crystal & symmetry & system & method & remark & result & experiment \\
\hline
Ti & P6/mmm & - & TPSS & - & average Fermi velocity 2.201 10⁵ m/s & - \\
At2 Cl1 La1 & R3m & +1% biaxial strain in the (0001) plane & r2SCAN+D3(BJ) & - & volume per atom 40.0 Å^3/atom & - \\
P4 Ru1 & C222$_{1}$ & - & DFT-HSE06 & - & formation energy per atom -0.58 eV atom⁻¹ & - \\
Nb2 O9 Pb3 Ti1 & P$\bar{3}$m1 & on the lattice of Ba3Nb2TiO9 & MACE-MPA-0 (machine-learned potential) & - & C44 49.77 GPa; Poisson's ratio (Hill) 0.340; polycrystalline longitudinal elastic wave velocity v$_{l}$ 5.094 km/s; transverse wave speed c$_{T}$ in a polycrystalline solid 2.506 km/s; θ$_{D}$^el 347.9 K & - \\
Al1 Hf1 N1 & P4/nmm & - & BEEF-vdW & - & C33 135.6 GPa; C44 68.39 GPa; Poisson's ratio (Hill) 0.238; polycrystalline longitudinal elastic wave velocity v$_{l}$ 5.263 km/s; transverse wave speed c$_{T}$ in a polycrystalline solid 3.088 km/s; θ$_{D}$^el 427.5 K & - \\
C1 S14 & R$\bar{3}$m & at 2 GPa & HSE06+D3 & doubtful & CBM effective mass 1.48 m0 & - \\
Hf1 In1 Pd2 & P4/mmm & - & DFT-r2SCAN & - & volume per atom 17.7 Å^3/atom & - \\
Co3 Cu4 Ir1 Te8 & R$\bar{3}$m & - & DFT-PBEsol & - & C33 220.0 GPa; C44 5.40 GPa; Poisson's ratio (Hill) 0.395 & - \\
Br5 Li2 Ni1 & Cm & +1.6% biaxial strain in the (010) plane & DFT-r2SCAN & - & net spin moment 0.00 μB/atom & - \\
ordered GaAs$_{0.2}$Sb$_{0.8}$ & I$\bar{4}$ & - & DFT (LDA) & - & formation energy per atom -0.16 eV atom⁻¹ & - \\
Mg1 Ni4 Si3 Y2 & P$\bar{4}$m2 & +0.5% biaxial strain in the (110) plane & DFT-r2SCAN & - & unit cell dimension a 3.990 Å; c-axis lattice parameter 9.698 Å; mass per unit volume 5.606 g/cm^3; mean NN distance 2.462 Å; min. Mg–1NN distance 2.430 Å; distance from Mg to its farthest first-shell neighbor 2.430 Å & - \\
Al3 Ir1 Sc1 Sn2 Y2 & Amm2 & - & DFT-HSE06 & - & calculated E$_{gap}$ 0.00 eV & - \\
C$_{5}$H$_{8}$Te$_{3}$ & C2/c & at 4 GPa & HSE06+D3 & - & distance from Te to its farthest first-shell neighbor 2.153 Å; volume change -23.61 % & - \\
Hf2 Pt1 Re1 & P4/mmm & - & DFT-PBEsol & doubtful: differences from other cells or methods may come from unequal k-meshes, smearings or other settings & Voigt–Reuss–Hill shear modulus 83.29 GPa; aggregate Young's modulus Y (VRH) 220.8 GPa; C11 334.9 GPa; C12 156.4 GPa; C13 152.5 GPa; C33 308.1 GPa & - \\
Al1 As2 Ga2 P1 & Imm2 & -1% biaxial strain in the (010) plane & GW (G0W0 from PBEsol) & - & calculated E$_{gap}$ 1.78 eV & - \\
CsRbAgBi & Ama2 & - & DFT-PBEsol & - & formation energy per atom -0.30 eV atom⁻¹ & - \\
Ca2 Ir1 La1 & Cmcm & - & DFT-r2SCAN & - & formation energy per atom -0.44 eV atom⁻¹ & - \\
Cd3 Pb1 S1 Se3 & P3m1 & - & DFT-r2SCAN & - & formation energy per atom -0.66 eV atom⁻¹ & - \\
ordered PdTe$_{0.5}$Se$_{1.5}$ & Pc & +1.5% biaxial strain in the (010) plane & rev-vdW-DF2 & - & volume per atom 21.5 Å^3/atom & - \\
Bi2 S4 Sr1 & Cmcm & - & PET-MAD-S 1.6 (machine-learned potential) & - & volume per atom 26.4 Å^3/atom & - \\
Al2 Ni5 Zn1 & Cmmm & - & DFT-r2SCAN & - & unit cell dimension a 6.671 Å; lattice parameter b 7.352 Å; c-axis lattice parameter 3.677 Å; mass per unit volume 7.602 g/cm^3; mean NN distance 2.447 Å & - \\
As1 Bi1 Ca2 O1 Sr2 & I4mm & +3% biaxial strain in the (110) plane, other dimensions held & DFT-HSE06 & - & calculated E$_{gap}$ 1.64 eV & - \\
zircon-type LuVO$_{4}$ & I4$_{1}$/amd & - & DFT-PBEsol & - & C33 317.2 GPa; C44 46.51 GPa; Poisson's ratio (Hill) 0.334; polycrystalline longitudinal elastic wave velocity v$_{l}$ 5.905 km/s; transverse wave speed c$_{T}$ in a polycrystalline solid 2.947 km/s; θ$_{D}$^el 421.9 K & - \\
ordered ScTa$_{0.5}$Nb$_{0.5}$O$_{4}$ & P2 & - & SevenNet-l3i5 (machine-learned potential) & - & formation energy per atom -3.10 eV atom⁻¹ & - \\
alpha-NaHg & - & at 2 GPa & DFT-r2SCAN & - & DOS within ~0.4 eV of E$_{F}$ 0.370 states/eV per atom & - \\
As1 Mo1 & Cmcm & on the lattice of NbAs & DFT-r2SCAN & - & DOS within ~0.4 eV of E$_{F}$ 0.747 states/eV per atom; Voigt–Reuss–Hill shear modulus 54.37 GPa; aggregate Young's modulus Y (VRH) 142.3 GPa; Poisson's ratio (Hill) 0.309; polycrystalline longitudinal elastic wave velocity v$_{l}$ 4.883 km/s; transverse wave speed c$_{T}$ in a polycrystalline solid 2.568 km/s & - \\
chalcopyrite ZnSiAs2 & I-42d & -2.4% biaxial strain in the (110) plane & DFT-HSE06 & - & calculated E$_{g}$ (direct) 1.500 eV; E(ε) − E(0) 13.58 meV/atom; mean biaxial stress (tension positive) -4.117 GPa & unstrained ZnSiAs2 (chalcopyrite, I-42d): smallest direct gap 2.13 eV (300 K, A transition, pseudodirect material) \\
Sn1 Zr2 & P6$_{3}$/mmc & - & BEEF-vdW & doubtful: it includes the strain energy of another functional's geometry & formation energy per atom -0.44 eV atom⁻¹ & - \\
K3 Mo1 S4 & I$\bar{4}$3m & - & MACE-MPA-0 (machine-learned potential) & without LO-TO splitting & highest Γ-point phonon frequency 392 cm^-1 & - \\
C16H8F6O6S2 & P-1 & at 0.5 GPa & r2SCAN+D3(BJ) & doubtful & CBM effective mass 2.47 m0 & - \\
Cr1 O4 Sc1 & I4$_{1}$/amd & spins alternating (001) planes & DFT-PBEsol & - & net spin moment 0.00 μB/atom & - \\
Au3 Hf1 Na1 Te4 & P$\bar{4}$3m & - & MS2 & - & volume per atom 30.1 Å^3/atom & - \\